At the PBEsol level, AlCaSiH (P3m1, trigonal) (-2% biaxial strain parallel to (0001)) (remark: doubtful: the gap is so narrow that the bands may be inverted) shows an electron effective mass of 0.37 m_e.